DFT results

monoclinic calcium acetylide-II, with the lattice vectors of EuC₂ | PBEsol | mean nearest-neighbour (NN) spacing: 1.684 Å | average distance from the Ca site to its 10 nearest neighbors: 2.751 Å
cubic PbNiLuLi in F4̄3m, +0.5% (001) biaxial strain | HSE06 | hole conductivity effective mass (directional harmonic mean): 0.180 m_0 | strain energy: 0.407 meV/atom | mean in-plane normal stress in the tension-positive convention: 0.742 GPa
tetragonal CoUSb₂ in P4/nmm | LDA (remark: not the ground state) | near-Fermi-level density of states (DOS, window half-width ≈ 0.2 eV): 2.032 states/eV per atom | spin polarization ratio near the Fermi energy: 35.16 % | largest atomic spin magnetic moment: 0.969 μ_B
rhombohedral CuScS₂ in R3̄m | SevenNet-0 (machine-learned potential) | elastic stiffness constant C44: 2.36 GPa | polycrystalline Poisson's ratio ν (Hill average): 0.398